CaCuP (#194) by PBEsol => lowest optical phonon frequency at Γ (imaginary shown as negative) 102.6 cm⁻¹
TiAl3-type Pd3In (I4/mmm) by PBEsol => lowest optical phonon frequency at Γ (imaginary shown as negative) 138.2 cm⁻¹